Computed values

G0W0+BSE run on CaZnBr2 [R-3m] finished: binding energy of the lowest direct exciton = 0.937 eV, refractive index at 589 nm with excitons = 1.944